DFT results

Ca2MgPt4Ga3 in P-4m2, No. 115 / r2SCAN / L* value: 83 / a* coordinate in CIELAB color space: -3 / b* coordinate in CIELAB colour space: 9 / chroma C*: 10
Ti2AuZn in P4/mmm, No. 123 / r2SCAN / compression modulus: 134 GPa
Y3Mg3Rh2Ag in P-62m, No. 189 / r2SCAN / spectral position of the reflectivity minimum: 410 nm / R_min at the reflectivity dip: 55 %
HfTiZn in P4/nmm, No. 129 / r2SCAN / formation enthalpy: -0.18 eV atom⁻¹
EuPdF6 in R-3 / HSE06 / calculated E_gap: 2.28 eV
Hf3Mn2Al in P4/mmm, No. 123 / r2SCAN / free-carrier plasma energy without interband screening: 3.33 eV / minimum Drude plasma frequency over polarization directions: 2.33 eV / energy of the lowest plasmon mode: 18.20 eV / total solar absorptance of an opaque surface: 47 % / VLT (10 nm film): 13 % / bandwidth of hyperbolic dispersion: 0.00 eV
Y3Zn3Ga8 in Immm, No. 71 / r2SCAN / first-neighbor distance r(Ga–Ga): 2.52 Å / distance between the nearest zinc and gallium atoms: 2.56 Å / distance between the nearest yttrium and gallium atoms: 3.05 Å
Sc4CoNi2Rh in R-3m, No. 166 / r2SCAN / ρλ product along the least favorable axis: 12.1 ×10⁻¹⁶ Ω m² / degree of transport spin polarisation: 61 %
Co3Sb4O6F6 in R3, No. 146 / r2SCAN / TN: 99 K / magnetic ordering temperature in the mean-field approximation: 160 K / Weiss temperature θW: -172 K / bandwidth of spin-wave excitations: 28 meV / maximum magnon velocity v_max: 10 km s⁻¹
Mg3Rh2IrSn3 in P-62m / r2SCAN / N_4d(EF) of Rh in states/(eV·Rh atom): 0.61 / N_5d(EF) of Ir in states/(eV·Ir atom): 0.68 / N_5s(EF) of Sn in states/(eV·Sn atom): 0.068 / N_5p(EF) of Sn in states/(eV·Sn atom): 0.39
Mg4PuN5 in I4/m / r2SCAN / ΔE to next VB (same spin): 0.00 eV
Zn2Ga3Al6 in R-3m, No. 166 / r2SCAN / free-carrier plasma energy without interband screening: 10.69 eV / energy of the lowest plasmon mode: 14.76 eV / plasmonic figure of merit −ε′/ε″ at 633 nm: 2.5 / total solar absorptance of an opaque surface: 9 % / VLT (10 nm film): 8 % / bandwidth of hyperbolic dispersion: 0.00 eV